Within r²SCAN, an In atom (bonded to 5 O; 3.84 Å from the defect) at interstitial H (charge -1; as a hydroxyl; nearest metals Zn at 2.4 Å, Zn at 2.5 Å, Zn at 2.6 Å, In at 3.3 Å and Ga at 3.4 Å) in amorphous InGaZnO4 of low density (5.53 g/cm³) (remark: not checked against measurements; a learned potential made the glass; it may ionize in a larger cell; metals trap two of the electrons, and in HSE06 such forms are almost never as stable as charge +1; includes a lasting rearrangement of the glass; without the cell's charged background, about 0.2 eV higher per unit of positive charge; with the core hole its sign may differ) is found to have an In 1s BE shift (initial state only) vs. mean In BE of the defect-free film of -0.52 eV and an initial-state ΔBE(In 1s) vs. the same atom without the defect of -0.18 eV.